sapphire (Al2O3), substitutional Rh impurity at the Al site (Rh_Al), charge -1, spin 1/2, about C1 symmetry, nucleus: Al with 6 O at 1.82 to 2.03 Å, 2.76 Å from the atom with the most spin | HSE06 (remark: the isotropic part lacks core polarization) | isotropic hyperfine parameter a for ²⁷Al -4.55 MHz | ²⁷Al anisotropic hyperfine constant b (A∥ = a + 2b) 0.73 MHz